Simulation summary

r2SCAN+rVV10 gives Ba2W3S8 [P321] an average volume per atom of 25 Å^3/atom.

HSE predicts that monoclinic LiCuBeSnS4 [Pc, no. 7] has an average volume per atom of 19 Å^3/atom.

r²SCAN predicts that Ag3Ta4O12 [Im-3] has an average volume per atom of 12 Å^3/atom.

r2SCANh predicts that monoclinic Cu2Nb7TcO20F [Cm, no. 8] has an average volume per atom of 11 Å^3/atom.

r2SCAN+rVV10 gives orthorhombic LiZnSnSbO6 [Pnn2, no. 34] an average volume per atom of 11 Å^3/atom.

r²SCAN predicts that tetragonal Sr2LaW2N6 [I4/mmm, no. 139] has an average volume per atom of 15 Å^3/atom.

r²SCAN gives trigonal LaHfTaO6 [P312, no. 149] an average volume per atom of 14 Å^3/atom.

r²SCAN gives hexagonal Ba3Sr3Be2O8 [P-6, no. 174] an average volume per atom of 17 Å^3/atom.

r2SCAN+rVV10 predicts that monoclinic KBa15Fe8S32 [Cm, no. 8] has an average volume per atom of 25 Å^3/atom.

r2SCAN+U gives rhombohedral Ti5V7O28 [R3, no. 146] an average volume per atom of 16 Å^3/atom.

r²SCAN gives rhombohedral VSeS [R3m, no. 160] an average volume per atom of 20 Å^3/atom.

r2SCAN+rVV10 gives monoclinic Pr3IrTe4 [Cc, no. 9] an average volume per atom of 29 Å^3/atom.

r2SCAN+rVV10 predicts that triclinic CsTa8Te12 [P-1, no. 2] has an average volume per atom of 30 Å^3/atom.

r²SCAN predicts that ThGe2 [Cmcm] has an average volume per atom of 24 Å^3/atom.

r2SCAN+rVV10 predicts that cubic Hf15N16 [Im-3m, no. 229] has an average volume per atom of 12 Å^3/atom.

r2SCAN+rVV10 gives Ca2PbF6 [Pnma] an average volume per atom of 13 Å^3/atom.

r²SCAN gives tetragonal Li2SrBr4 [P4122, no. 91] an average volume per atom of 29 Å^3/atom.

HSE gives orthorhombic BaCaHfO4 [Pnma, no. 62] an average volume per atom of 16 Å^3/atom.

r²SCAN gives tetragonal LaThPd2As2O2 [P4mm, no. 99] an average volume per atom of 18 Å^3/atom.

r²SCAN predicts that hexagonal MoTe [P63/m, no. 176] (no spin) has an average volume per atom of 44 Å^3/atom.

r2SCAN+rVV10 gives tetragonal GaAl6Sb7 [I-4m2, no. 119] an average volume per atom of 29 Å^3/atom.

r²SCAN gives tetragonal Ba17Hf18N36 [P4mm, no. 99] an average volume per atom of 18 Å^3/atom.

r2SCANh predicts that triclinic LiLa7Ta7IO32 [P1, no. 1] has an average volume per atom of 14 Å^3/atom.

r²SCAN predicts that hexagonal RbLa4As2Te3 [P63/mmc, no. 194] has an average volume per atom of 35 Å^3/atom.